| Compound | Symmetry | System | Functional | Remark | Result |
|---|---|---|---|---|---|
| fluorinated monoclinic ZrO2(-111), with 18.0 F per nm² | - | reaction Zr* + 4 F* + 4 SiBr4(g) → Zr vacancy + ZrBr4(g) + 4 SiFBr3(g) at a top Zr atom (originally bonded to already come out onto the surface, 6.4 Å from its site, and has 6 F), in a rebuilt form of the surface, 1.33 nm² cell | rev-vdW-DF2//r²SCAN+rVV10 | r2SCAN+rVV10 missed its lab check on which materials etch; the surface has many rebuilt forms, and lower ones may exist; the surface is metastable, as it has a lower form | overall energy of reaction per atom etched 0.94 eV |
| a 5-layer stack of BN in Ab Bc Ab Bc Ab stacking | - | sites lettered from the bottom, anions in capitals | rev-vdW-DF2 with spin-orbit coupling | not checked against measurements | site-averaged electrostatic potential difference φ_2 − φ_1 (layers indexed bottom to top) 157.0 mV; site-averaged electrostatic potential difference φ_3 − φ_2 (layers indexed bottom to top) -128.7 mV; site-averaged electrostatic potential difference φ_4 − φ_3 (layers indexed bottom to top) 128.7 mV; site-averaged electrostatic potential difference φ_5 − φ_4 (layers indexed bottom to top) -157.0 mV |
| single Sn atom on suspended 1H-MoS₂ monolayer with three S-column vacancies surrounding a single ring | - | - | rev-vdW-DF2 on r²SCAN+rVV10 geometries | the same calculation in r2SCAN+rVV10 missed its lab check | binding energy at the global-minimum site with respect to the free atom, positive if bound 4.75 eV; transition-state energy for penetration relative to the free atom -2.54 eV; energy at the most stable site relative to an adatom on the pristine sheet -3.54 eV; transition-state energy for passing through the sheet, relative to an adatom on the pristine sheet -1.33 eV |
| bare W(110) | - | reaction [C4H10O3P]H* + Ru(EtCp)2 → [C4H10O3P]Ru(EtCp)* + EtCpH (Ru(EtCp)2 = bis(ethylcyclopentadienyl)ruthenium) at a full inhibitor layer of butylphosphonic acid (bound by BuPO3H2 → PC4H10O3* + ½ H2; 5.4 per nm²), less one molecule per cell,, 1.48 nm² cell | optB88-vdW//r²SCAN+rVV10 | not checked against measurements; from a constrained structure, not a true saddle; the reference layer relaxed to a lower form | ETS relative to the separated reactants 5.03 eV; surface reaction barrier starting from the adsorbed state 5.78 eV |
| LuNi₂Si₂ | I4/mmm | - | r²SCAN with spin–orbit coupling + Boltzmann transport | the same calculation in r2SCAN missed its lab check | phonon-limited electrical resistivity along a at 373 K 26.6 μΩ-cm; ρph along the c axis at 373 K 14.8 μΩ-cm; average electrical resistivity over crystal directions at 373 K, phonon scattering only 21.0 μΩ-cm |
| initially clean Cu(100) after adsorption of 15.8 N atoms per nm² | - | reaction N(g) → N(surface), 1.01 nm² surface cell | RPBE//r²SCAN+rVV10 | r2SCAN+rVV10 missed its lab check; a rebuilt layer, which a real surface needn't reach | integral reaction energy at this coverage, averaged from zero coverage -3.72 eV |
| aqueous cleavage of the Si-O bond of Si(CH3)3-OSiH3 (a cluster model of a low-k organosilicate) by H2O2 (keeping its O-O bond) | - | plus 3 explicit H2O, etchant conc. 1 M, proceeding associatively | ωB97M-V/SMD//B3LYP-D4 | this method missed its lab check | ΔG‡ component at 25 °C from the electronic energy in vacuum 62.3 kJ/mol; implicit solvation contribution to the free energy barrier at 25 °C 11.7 kJ/mol; zero-point component ΔE_ZPE of the Gibbs activation energy at 25 °C 5.2 kJ/mol; thermal enthalpy term ΔH‡_therm of the Gibbs energy of activation at 25 °C -3.4 kJ/mol; entropic contribution (−TΔS‡) to the Gibbs free energy of activation at 25 °C 60.7 kJ/mol |
| amorphous SiO2 with 4.1 OH per nm² | - | band of the symmetric C-H stretch of CH3 bonded to C (one mode per cell) at the reacting site after the step O-H* + Si(nPr)(OMe)3 → O-Si(nPr)(OMe)2* + MeOH, 1.5 nm² cell | PBEsol | such values missed their lab check in r2SCAN+rVV10; one small patch, and a learned potential made the glass; the product may have lower forms | harmonic vibrational wavenumber ν̃ 2947 1/cm |
| SrCd₂ | Imma | crystal structure from r²SCAN, cell edges a, b, c in order of increasing length | HSE06 + Boltzmann transport with a constant mean free path | the same calculation in r2SCAN missed its lab check | ordinary Hall coefficient for B ∥ a and ωcτ ≪ 1 at 295 K (RH < 0 for electrons) -2.33 ×10⁻¹⁰ m³/C; ordinary RH at 295 K (H ∥ b, low-field limit, negative if electron-like) 1.64 ×10⁻¹⁰ m³/C; ordinary Hall resistivity per unit field ρH/B at 295 K for weak B along c (negative for electron-like conduction) 1.17 ×10⁻¹⁰ m³/C; ordinary RH at 295 K (low-field limit, directional average, negative if electron-like) 0.161 ×10⁻¹⁰ m³/C |
| amorphous Si3N4 with 4.3 NH2 and 4.3 NH per nm², carrying the product of N-H* + Ru(EtCp)2 → N-Ru(EtCp)* + EtCpH | - | reaction Ru(EtCp)* + H2 → RuH* + EtCpH, 10 Pa gas pressure, 1.16 nm² cell | transition-state theory on ωB97M-V//r²SCAN+rVV10 | not checked against measurements; its edge-sharing tetrahedra may be unusually reactive; one patch of a glass that a learned potential made; the precursor's own reaction is doubtful; the slab has a lower form; with estimated vibrations | log10[k(250 °C)/s⁻¹] for the adsorbed precursor state reacting 0.6 |
| gaseous Co(NMe2)2 | - | name: bis(dimethylamido)cobalt | ωB97X-D3(BJ) | - | Hirshfeld charge on Co 0.43 e; net Hirshfeld charge of each dimethylamido group -0.22 e; Hirshfeld ρs(Co) 2.59; Hirshfeld spin on each dimethylamide ligand 0.20 |
| the gas-phase dissociation GaCl(NH3) → Ga(NH3) + Cl | - | - | B2GP-PLYP-D3(BJ)//ωB97X-D3(BJ) | not checked against measurements | 0 K bond dissociation energy 4.77 eV |